Computed values

β-Si3N4(0001) with 6.0 NH2 and 6.0 NH per nm², etch step (*N)SiF3 + HCl(g) + H2O(g) → *NH + H2O(g) + SiClF3(g) (HCl breaking the last Si-N back bond, with H2O as the proton's relay; once the site has reacted with 2 HF; the site also has a dative bond), 1.50 nm² cell by r²SCAN+rVV10 (remark: other bonds change too; the reference surface relaxed to a lower form; the saddle covers only a later part of the step) -> ZPE correction to Ea (from the adsorbed state) -0.15 eV, zero-point contribution to the energy of the transition state above the separated reactants 0.13 eV
I/Si(100)-(2×1) with I-Si-Si-I dimers, etch step (*Si)2(*SiI)SiI + HCl(g) → (*Si)2SiICl + *SiHI (HCl breaking the Si-Si dimer bond), simulation box with 1.18 nm² in-plane area by r²SCAN+rVV10 (remark: includes the strain of a crowded layer) -> barrier ZPE correction (referenced to the adsorbed initial state) -0.05 eV, zero-point energy difference, transition state minus isolated reactants -0.03 eV, ZPE correction to the reactant adsorption energy 0.02 eV, ZPE correction to the reaction energy (separated reactants → product) 0.05 eV
α-cristobalite SiO2(101) surface with a single-silanol density of 4.9 nm⁻², reaction O-H* + FeCp2 → O-Fe(C5H5)* + CpH (first ligand exchange), slab model with a 1.63 nm² lateral cell by r²SCAN+rVV10 (remark: a structure isn't fully relaxed; its electronic state is in doubt) -> zero-point vibrational contribution to the activation energy out of the adsorbed precursor state -0.19 eV, zero-point vibrational contribution to the energy of the activated complex, relative to the separated reactants -0.17 eV
otherwise adsorbate-free InAs(110) surface, reaction Cl* + H* → HCl(g) (recombinative desorption) at two bonded surface atoms (In-Cl and As-H), slab model with a 1.57 nm² lateral cell by r²SCAN+rVV10 -> ZPE correction to the barrier -0.09 eV, zero-point energy correction to the reaction energy to the separated products -0.04 eV